- hexagonal Y3RuSn3Ge2 (#189), +1.5% [1-100] uniaxial strain: r2SCAN average lateral strain -0.901 %
- orthorhombic Re3Fe2Ni2 (#44), 15 GPa: r2SCAN mean density of states in a window of roughly ±0.2 eV centred on E_F 0.725 states/eV per atom, DOS spin polarization near E_F -17.88 %, largest single-site spin moment (m_max) 2.552 μ_B